DFT results

gas-phase reaction Zn(acac)2(NH3) → Zn(acac)2 + NH3, acac: acetylacetonato; a collision-limit estimate on PBE0-D3(BJ) (remark: not checked against measurements); log10 k∞ (s⁻¹), upper bound, 200 °C: 12.3; log10 k∞ (s⁻¹), upper bound, 300 °C: 13.0
an extra Ru atom in amorphous AlN, charge +2, Fermi level at mid-gap, mean over cells' lowest sites; HSE06 on r²SCAN geometries (remark: not checked against measurements; a learned potential made the glass); solution energy referenced to the isolated Ru atom: -2.14 eV
gaseous SeBr⁻, singlet, anion of: selenium monobromide; ωB97X-D3(BJ); selenium–bromine distance: 2.374 Å
gas-phase ion-pair formation e⁻ + SiH3(dmae) → SiH3⁻ + dmae⁺ (rearranged) + e⁻, dmae: 2-dimethylaminoethoxo; r²SCAN-D4//ωB97X-D3(BJ) (remark: not checked against measurements); thermochemical threshold at 0 K: 8.14 eV
amorphous In-Ga oxide (In:Ga = 2:1), O atom (bonded to 2 In and 1 Ga; 2.83 Å from the defect) at an O vacancy (charge +2; the missing O was bonded to 3 In and 1 Ga; nearest metals Ga at 2.1 Å, In at 2.4 Å, In at 2.6 Å, Ga at 3.2 Å and In at 3.3 Å); r2SCAN (remark: such values missed their lab check; a learned potential made the glass); nuclear quadrupole coupling constant C_Q of ¹⁷O: 4.33 MHz; asymmetry parameter of the nuclear quadrupole interaction: 0.59
Pt(111) with a terrace Cl density of 5.6 per nm², etch step *PtCl + *Cl → PtCl2(g) (the Pt is an adatom, and takes Cl from the terrace), surface area of 1.07 nm² per cell; rev-vdW-DF2//r²SCAN+rVV10 (remark: not checked against measurements; its electronic state is in doubt; the open-shell product is less sure); reaction energy to the separated products: 2.90 eV; energy change on desorption of the gaseous product: 3.01 eV; product desorption energy from the most stable adsorption geometry found: 3.29 eV
InLuPd [P-62m, hexagonal]; PBEsol (remark: not checked against measurements); e-ph coupling constant: 0.500; transport e-ph coupling strength in the a direction, λtr,a: 0.493; λtr,c: 0.606; ωln (log-averaged phonon frequency): 9.01 meV
gaseous AlH(OEt), name: ethoxohydridoaluminium; PBE0-D3(BJ)//ωB97X-D3(BJ) (remark: not checked against measurements); first vertical ionization energy: 7.72 eV; adiabatic ionization energy: 6.87 eV; VEA: 0.69 eV; electron affinity E(optimized neutral) − E(optimized anion): 1.07 eV; first VDE of the corresponding monoanion: 1.41 eV
(10-10) LaCl3 surface, reaction LaH3* → La vacancy + LaH3(g) at a top La atom (originally bonded to 8 Cl), surface area of 1.96 nm² per cell; RPBE//r²SCAN+rVV10 (remark: not checked against measurements); etch product desorption energy: 4.17 eV
amorphous 3:1:1 indium-gallium-zinc oxide, O atom (bonded to 4 In; 2.73 Å from the defect) at an O vacancy holding two H (charge 0; as two H on metals; the missing O was bonded to 3 In; nearest metals In at 2.0 Å, In at 2.2 Å, In at 2.5 Å, Zn at 2.6 Å and In at 3.6 Å); HSE06 on r²SCAN geometries (remark: such values missed their lab check; a learned potential made the glass); nuclear quadrupole coupling constant C_Q of ¹⁷O: -2.29 MHz
rutile TiO2 with 2 Al for Ti and 1 O vacancy in 16 formula units, lowest arrangement found, (001) film at 0% biaxial strain, space group Cm, the ideal rutile cell's axes a ≤ b; PBEsol (remark: the same calculation in r2SCAN+rVV10 missed its lab check; functionals disagree on whether it's polar; the cell is polar, so this may be a frozen ferroelectric's response; r2SCAN+rVV10 missed a lab check of how strain shifts anatase's soft mode; undoped rutile TiO2 comes out much too soft); soft TO mode frequency for E ∥ a: 66 1/cm; frequency of the b-polarised soft phonon: 66 1/cm; soft-mode frequency along the c axis: 66 1/cm; Δε_soft/ε_ion along a: 0.26; relative contribution of the soft mode to the lattice dielectric constant along b: 0.26; soft-mode dielectric strength normalised to the sum over all polar phonons (E ∥ c): 0.41
beta-Si3N4 [P63/m], C on Si's site next to interstitial H, charge 0, spin 1/2, about Cs symmetry, nucleus: N with 1 C at 1.44 Å and 2 Si at 1.77 Å, 1.44 Å from the atom with the most spin; HSE06 (remark: this charge is never the stable one); ¹⁴N HFC principal value Aii (lowest in magnitude): -6.43 MHz; ¹⁴N HFC principal value Aii (second largest in magnitude): -6.64 MHz; ¹⁴N HFC tensor principal value of greatest magnitude: 6.80 MHz; core-polarization correction to the ¹⁴N Fermi-contact hyperfine coupling: -3.38 MHz
gas-phase electron-impact dissociative ionization e + Mo(O)HCl → MoOCl⁺ + H + 2e; CCSD(T)//ωB97X-D3(BJ) (remark: not checked against measurements; some of this molecule's thresholds have a large triples correction); thermochemical threshold at 0 K: 11.24 eV
CO adsorbed on bare anatase TiO2(101), coverage 0.86 per nm², intact; rev-vdW-DF2//r²SCAN+rVV10; adsorption energy E_ads (negative = exothermic): -0.43 eV
Si-Si bond cleavage in Si(SiH3)2(OH)-SiH3 (a cluster model of silicon) by HF2⁻ in aqueous solution, 3 additional explicit H₂O, etchant at 1 mol L⁻¹, associative reaction path; r²SCAN-D4/SMD//B3LYP-D4 (remark: this method missed its lab check; the change with temperature is unreliable; rough, as its top isn't a saddle); log10 of the pseudo-first-order Eyring rate constant per bond in s⁻¹ at 80 °C and 1 mol/L etchant: 0.2
pristine Mo(110), H2 adsorbed on a full inhibitor layer of aniline (bound by aniline → C6H6N* + ½ H2; 2.6 per nm²), 10 Pa gas pressure, 1.54 nm² cell; transition-state theory on rev-vdW-DF2//r²SCAN+rVV10 (remark: r2SCAN+rVV10 missed its lab check on layers' densities and losses); log10 of the equilibrium fractional coverage by the intact molecule at 250 °C, ignoring reactions: -7.3
GaN, diffusion of interstitial B, path: the lowest for long-range travel within one plane, charge +1; HSE06 (remark: a rival form or path lies close; not checked against measurements); ΔP_min, lowest principal value of the transition-state elastic dipole tensor less the orientational average of the ground-state one (P > 0 for expansion): -18.7 eV; intermediate principal value of the saddle-point elastic dipole tensor relative to the orientation-averaged ground state (positive = expansive): -6.6 eV; largest eigenvalue of ΔPij = Pij(saddle) − ⟨Pij(ground state)⟩ averaged over orientations (positive for lattice expansion): 6.0 eV
BH3 adsorbed on the Ni(111) surface; rev-vdW-DF2 (remark: this method missed its lab check); E_ads (negative if bound): -2.28 eV
Bi_6 on clean monoclinic HfO2(-111), prior to any reaction with the substrate; PBEsol (remark: the same calculation in r2SCAN+rVV10 missed its lab check; the flat form isn't level); energy of the heaped or upright form less the flat-lying form: -1.27 eV
gaseous NbO(OH)3, name: trihydroxooxoniobium; ωB97X-D3(BJ); zero-point energy correction: 1.164 eV; lowest harmonic wavenumber ν̃_min: 203 1/cm; ω_max (harmonic): 3944 1/cm
Σ = 17 (410)[001] symmetrical tilt boundary in CsCl-type RuAl; r2SCAN (remark: not checked against measurements; a lower structure may exist); work of separation relative to the crystal's relaxed free surfaces: 3.95 J m-2
hydroxylated (-111) surface of monoclinic ZrO2, with 4.5 bridging OH groups per nm², H2O adsorbed on a full inhibitor layer of 3-hexyne (bound by hexyne + H* → C6H11*; 3.0 per nm²), A = 1.33 nm² per cell; optB88-vdW//r²SCAN+rVV10 (remark: r2SCAN+rVV10 missed its lab check on layers' densities and losses); energy of molecular adsorption, with negative values meaning bound: -1.18 eV
reaction H3PO3(g) + e⁻ → HOPHO2⁺(g, rearranged) + H⁻(g) + e⁻, parent molecule: phosphonic acid; r²SCAN-D4//ωB97X-D3(BJ) (remark: not checked against measurements); thermochemical threshold at 0 K: 11.20 eV
glassy In2O3, In atom (neighbours O at 2.04, 2.11, 2.11, 2.14 and 2.17 Å; nearest metal In at 3.10 Å; 2.07 Å from the defect) at an O vacancy (charge +2; the missing O was bonded to 3 In; nearest metals In at 2.1 Å, In at 2.1 Å, In at 2.3 Å, In at 3.5 Å and In at 3.6 Å); r2SCAN (remark: not checked against measurements; a learned potential made the glass; includes a lasting rearrangement of the glass; without the cell's charged background, about 0.2 eV higher per unit of positive charge; with the core hole its sign may differ); initial-state chemical shift of the In 1s binding energy from its mean in the defect-free film: -0.22 eV; initial-state In 1s core-level binding energy shift relative to the same atom in the defect-free structure: -0.63 eV